Computed values

We ran r²SCAN+rVV10 on marcasite-type OsSb2(010) on top of tetragonal AlInAs2(100) [zincblende (110)] and found that its ideal work of separation (W_sep) is 1.44 J/m², its closest atomic contact across the interface is 2.58 Å and its interface dipole is -0.103 eV.